YGaAl6N8 in P-42m, neutral Vac_N (next to 3 Al and 1 Ga), 32-atom cell, chemical potentials of the pure elements
functional: r2SCAN
defect formation energy: 5.5 eV

famatinite (Cu3SbS4), Sn_Cu (site 2 of 2), 1 of 12 replaced
functional: PBEsol
energy of substitution: 0.9 eV

Pd3Ge in Pnma, (010) surface, 11.6 Å film
functional: vdW-DF-cx
density of states within about 0.2 eV of the Fermi energy: 0.479 states/eV per atom

wolframite-type MgWO4, Hf_W, 1 of 8 replaced
functional: r²SCAN+D3(BJ)
net spin magnetisation per cell: 2 Bohr magnetons
largest atomic spin magnetic moment: 0.732 Bohr magnetons